Formula, Space group, Theory, Volume [Å³/atom]
Ta3WN4, P-6m2, PBEsol, 10.5
BaZn2AlGe, Imm2, MS2, 21.4